the gas-phase reaction Co(Me-amd)2 → Co + CH3NC(CH3)N(CH3)N(CH3)C(CH3)NCH3, Me-amd: N,N'-dimethylacetamidinate by ωB97M(2)//PBE0-D3(BJ) (remark: not checked against measurements; a ground state's spin is unsure) => ΔH_rxn at 298 K 444.2 kJ mol⁻¹
a bilayer of MoSSe (S-Mo-Se from the bottom) midway between AbA BaB and AbA CbC stacking, sites lettered from the bottom, anions in capitals by rev-vdW-DF2 (remark: not checked against measurements) => electrostatic potential step Δφ across the slab (vacuum above minus below) 1383.6 mV
Hf₀.₅Zr₀.₅O₂ in the polar orthorhombic Pca2_1 structure with La replacing 6.25% of the cations and O vacancies on 1.56% (compensating) and 3.12% (uncompensated) of the O sites, zero pressure, one Hf₁₅Zr₁₅La₂O₆₁ SQS by r2SCAN+rVV10 => effective CN of O 3.3, mean interatomic distance from O to its bonded neighbors 2.139 Å
MeNH2 adsorbed on bare TiN(100), coverage 0.86 per nm², intact by rev-vdW-DF2 (remark: the same calculation in r2SCAN+rVV10 missed its lab check; the program warned about an electronic state) => binding energy to the surface (negative if bound) -1.02 eV
zinc-blende AlAs (F-43m), As on Al's site, in its lowest form at each charge by r²SCAN (remark: not checked against measurements) => E(+/0) - E_VBM 0.85 eV, ∂(ε(+1/0) − E_VBM)/∂P 20 meV/GPa, pressure derivative of the (+1/0) level depth below the conduction-band minimum -40 meV/GPa
the reaction 1/2 Mo3Si(s) + MoOCl4(g) → 2 MoCl2(s) + 1/2 SiO2(s) + 1/2 Mo(s) by r2SCAN+rVV10//rev-vdW-DF2 (remark: this method missed its lab check, putting depositions too far uphill) => reaction energy (electronic) -4.07 eV, reaction free energy ΔG(T = 200 °C, pi = 1 bar for each gas) -2.88 eV, reaction free energy ΔG(T = 300 °C, pi = 1 bar for each gas) -2.65 eV, reaction free energy ΔG(T = 400 °C, pi = 1 bar for each gas) -2.42 eV
a-InGaZnO (In:Ga:Zn = 1:2:1), H atom (neighbours Zn at 1.60 Å (which has 4 O); nearest O at 2.30 and 2.45 Å) at interstitial H (charge 0; as H on metal; nearest metals Zn at 1.6 Å, Ga at 2.6 Å, Zn at 3.2 Å, Ga at 3.4 Å and In at 3.4 Å) by r²SCAN (remark: a learned potential made the glass; the structure isn't a minimum in HSE06; this form is never the stable one in HSE06) => site-projected s spin magnetisation (PAW sphere) 0.200 electrons
amorphous In-Zn oxide (In:Zn = 2:1), In atom (bonded to 5 O and 1 H; to 5 O without the defect; 1.92 Å from the defect) at interstitial H (charge -1; as H on metal; nearest metals In at 1.9 Å, In at 1.9 Å, In at 3.0 Å, In at 3.1 Å and In at 3.4 Å) by r²SCAN (remark: such values missed their lab check, which had only other elements; a learned potential made the glass; the structure isn't a minimum in HSE06; usually not the lowest form at this charge) => ¹¹⁵In C_Q 257 MHz, quadrupole asymmetry parameter η 0.54
the gas-phase dissociative electron attachment e⁻ + Mg(tBu)Cl → Mg(tBu) + Cl⁻ by r2SCAN-D4//ωB97X-D3(BJ) (remark: not checked against measurements) => thermochemical threshold Eth(0 K) 1.15 eV
adsorbed MoO₂Cl₂ on Mo(110) with preadsorbed Zn at 14.3 atoms/nm², A = 1.12 nm² by rev-vdW-DF2 => nearest-neighbour Mo_ads–Zn_surf distance 2.66 Å, nearest-neighbour Cl_ads–Zn_surf distance 2.46 Å, nearest-neighbour O_ads–Zn_surf distance 2.06 Å, maximum Mo-Cl bond length within the adsorbate 2.65 Å, d_Mo–O of the adsorbed species 1.76 Å
Ba-substituted perovskite SrTiO₃ (4 Ba on Sr sites per 8 formula units), one quasi-random cell, (001) film clamped to the lattice of SrMoO3, space group Cc, pseudocubic axes a ≤ b by r2SCAN+rVV10 (remark: not checked against measurements; for one orientation of the dopants; omits the quantum motion that keeps real SrTiO3 non-polar; includes local shifts around the defects) => site-averaged Ti polar displacement δa 0.088 Å, average polar shift of Ti in the b direction 0.088 Å, average Ti polar off-centering along c 0.052 Å
gaseous Cu(NMe2)2, name: bis(dimethylamido)copper by ωB97M-V//ωB97X-D3(BJ) => ΔE_relax (anion, neutral geometry → anion geometry) -0.20 eV
ferroelectric lithium niobate, point defect Hf_Nb by HSE06 (remark: spin-orbit coupling matters here, and is left out; less sure for a partly filled d or f shell; the host's gap is unsure) => E(3+/-) - E_VBM 1.22 eV, E_CBM - E(3+/-) 4.01 eV
low-density amorphous InGaZnO₄ (5.53 g/cm³), O atom (neighbours Ga at 1.86 Å (which has 4 O), Zn at 1.94 Å (4 O), Zn at 2.06 Å (4 O), Zn at 2.09 Å (5 O); 2.32 Å from the defect) at an O vacancy (charge +2; the missing O was bonded to 1 In and 3 Zn; nearest metals Zn at 2.1 Å, In at 2.2 Å, Zn at 2.7 Å, Zn at 2.8 Å and Ga at 3.3 Å), 1 eV broadening, energies calibrated against the measured ZnO peak by r2SCAN with a full core hole (remark: not checked against measurements; a learned potential made the glass) => O K-edge absorption intensity at the top of peak 1 of 2 (as a cross section) 1.25 Mb, O K-edge XAS intensity at the top of peak 2 of 2 (as a cross section) 0.51 Mb
cubic boron arsenide by HSE06 (as a correction to r2SCAN forces) => lattice parameter a 4.768 Å [measured: a = 4.777 Å]
bare (001) surface of monoclinic WO₃ by HSE06 ΔSCF on r2SCAN+rVV10 geometries (remark: its lab check passed, but had no case like this) => O 1s core ionization energy at an interior site around 8 Å deep (from the vacuum level, calibrated to one experimental peak) 536.98 eV
the gas-phase dissociative electron attachment e⁻ + ZrCp(NH2)3 → Zr(NH2)3 + Cp⁻ by B2GP-PLYP-D3(BJ)//ωB97X-D3(BJ) (remark: not checked against measurements) => thermochemical threshold Eth(0 K) 2.45 eV
a-InGaZnO (In:Ga:Zn = 2:3:1), O atom (neighbours Ga at 1.82 Å (which has 4 O), In at 2.10 Å (6 O), In at 2.17 Å (3 O); 2.78 Å from the defect) at an O vacancy holding one H (charge 0; as H on metal; the missing O was bonded to 2 Ga and 1 Zn; nearest metals Zn at 2.1 Å, In at 2.1 Å, In at 2.5 Å, Ga at 3.2 Å and Ga at 3.6 Å) by LAK on r2SCAN geometries (remark: a learned potential made the glass; this form is never the stable one in HSE06) => site-projected s spin magnetisation (PAW sphere) 0.007 electrons, p component of the local spin magnetization in the PAW sphere 0.054 electrons
the aqueous cleavage of the Y-O bond of YCl2(H2O)-OY(OH)2(H2O) (a cluster model of Y2O3) by H3PO4, 3 further explicit waters, etchant at 1 mol/L, a path on which the metal first binds the new group by ωB97M-V/SMD//B3LYP-D4 (remark: this method missed its lab check; includes the metal's uptake of water; the metal may hold too few waters; forms with a further bridge, which can be much lower, were left out) => Gibbs free energy of the reactant complex relative to the separated reactants at 25 °C -136.4 kJ mol⁻¹, ΔG_TS1 relative to the sum of the isolated reactants (Y–O bond making, T = 25 °C) -130.1 kJ mol⁻¹, free energy of intermediate 1 (bond not yet cleaved, new ligand other than water bound to the metal) at 25 °C with respect to the separated reactants -189.6 kJ mol⁻¹, free energy of the hydrogen-transfer transition state TS2 with respect to the isolated reactants at 25 °C -147.5 kJ mol⁻¹, ΔG(separated reactants → Int2) at 25 °C, with the bond still intact and a new ligand other than water on the metal -149.4 kJ mol⁻¹, Gibbs free energy of TS3 (Y-O bond cleavage) relative to the separated reactants at 25 °C -141.3 kJ mol⁻¹
one Rh atom on free-standing pristine monolayer MoS₂ in the 1H phase, under 4% biaxial tension by r2SCAN+rVV10 (remark: this method missed its lab check) => depth of the deepest binding site below the free-atom energy (positive if bound) 3.22 eV, energy of the transition state for crossing the sheet, with the free atom as zero -1.29 eV, E_f at the lowest-energy site (μ_Rh = bulk Rh) 2.57 eV, relative energy of the pass-through transition state (zero: Rh atom in its bulk) 4.50 eV
2H-molybdenum ditelluride (P6₃/mmc, #194), point defect O_Te, μi = μi(pure element) for every species by r2SCAN+rVV10 with HSE06 band edges (remark: not checked against measurements) => formation energy for EF in the middle of the band gap -1.61 eV, stable charge state q at midgap EF 0.00 e
the reaction SiClN(CH3)2* → SiN(CH3)2* + Cl* on Si-terminated PtSi(011) (axes b < a < c) by rev-vdW-DF2 (remark: this method missed its lab check) => activation energy from the adsorbed reactant 0.77 eV
N-substituted C54-TiSi₂(111) (Si-terminated, one Si → N, site depth 4.4 Å), a < b < c setting, N relaxes off-site by BEEF-vdW on rescaled rev-vdW-DF2 geometries (remark: the same calculation in rev-vdW-DF2 missed its lab check on pure metals; the clean surface is partly reconstructed; metastable, as a structure with a displaced host atom lies lower) => substitution energy of N for Si (N referenced to gas-phase NH₃ minus 3/2 H₂, Si to solid Si) 2.70 eV
loss of O⁻ from gaseous MoOBr₂⁻ to give MoBr₂ by ωB97M-V//ωB97X-D3(BJ) (remark: not checked against measurements; unsure, as CCSD(T) disagrees) => dissociation energy (T = 0 K) 7.33 eV
monoclinic hafnium oxide (P2₁/c, #14), point defect Be_Hf, charge state -2, Be relaxed off-center, resembling an interstitial–vacancy pair by HSE06 => Be–O distance (4th nearest O among the neighbors of Be and of its original site) 2.94 Å, Be–O bond-stretching force constant (4th closest O atom among the neighbours of Be and of its original site) -1.1 eV/Å², Be–O distance (5th nearest O among the neighbors of Be and of its original site) 3.06 Å, Be–O bond-stretching force constant (5th closest O atom among the neighbours of Be and of its original site) -1.2 eV/Å², interatomic distance between Be and the 6th through 7th closest of the oxygen atoms adjacent to it or to its unrelaxed position 3.08 Å, Be–O bond-stretching force constant (6th to 7th closest O atoms among the neighbours of Be and of its original site) -0.9 eV/Å²
hexagonal Al₅W (P6₃22, #182), 0.2 at.% Al-rich by RPBE + dilute-defect thermodynamics (remark: the same calculation in r2SCAN missed its lab check on diffusion in compounds; a lower path may exist; may depend on the cell's size) => Q_eff (E_f + Em) for diffusion via W interstitials, ⊥ c, 300 °C 7.87 eV
CH₂NH₂ adsorbate on Al-terminated γ-TiAl (110) by rev-vdW-DF2 => net Bader charge of the adsorbate -0.81 e, work function shift on adsorption at 1 adsorbate per 1.37 nm² -0.46 eV, ω_max of the adsorbate (harmonic) 3364 cm-1
gas-phase Si₂F₆ fragmenting into SiF₃SiF₂ and atomic fluorine, parent molecule: hexafluorodisilane by B2GP-PLYP-D3(BJ)//ωB97X-D3(BJ) (remark: not checked against measurements) => bond dissociation energy at 0 K 6.78 eV
beta-gallium oxide (C2/m, #12), Mg_Ga–Gaᵢ complex, charge +2, on the Ga site with 4 O at 1.84 to 1.87 Å and the Ga site with 6 O at 1.94 to 2.07 Å, atom: O with 3 Ga at 1.88 to 2.03 Å and 1 Mg at 1.98 Å, 2.0 Å from the defect by HSE06 ΔSCF on r2SCAN geometries (remark: such values missed their lab check) => O 1s core-level shift relative to the same site in the perfect crystal 0.75 eV, O 1s BE shift referenced to the mean over O sites in the pristine host 0.85 eV
Al₀.₂₅Ga₀.₇₅As coherently grown on (001)-oriented GaAs, mean line of the regular As atoms inside the GaAs in a stack by PBEsol on HSE06 geometries (remark: one small model of the interface; the alloy is an ordered stand-in) => 1σ site-to-site variation in initial-state ΔBE(As 3d) 0.00 eV
gaseous HC3N, name: cyanoacetylene by binary-encounter-Bethe (BEB) theory on Hartree-Fock orbitals with an ωB97M-V threshold (remark: not checked against measurements) => incident electron energy at maximum ionization cross section 80 eV
AlN, layered hexagonal, buckling suppressed by constraint, B dopant on 8.33% of cation sites, epitaxially strained to the (0001) plane of the wurtzite phase at +2% biaxial strain, single Al₄₄B₄N₄₈ SQS by r²SCAN (remark: not checked against measurements) => ΔE relative to the wurtzite film 289.8 meV per formula unit